Calculated properties

Crystal, System, Functional, Result
aqueous [Au(NH3)2]⁺ ion, "linear, singlet", B3LYP-D4/C-PCM with no outer waters, gold–nitrogen bond distance for the ammine ligand 2.064 angstrom
[Au(NH3)2(H2O)2]³⁺ in aqueous solution, "square planar, singlet", B3LYP-D4/C-PCM with no outer waters, gold–nitrogen bond distance for the ammine ligand 2.016 angstrom; Au–OH2 bond length 2.052 angstrom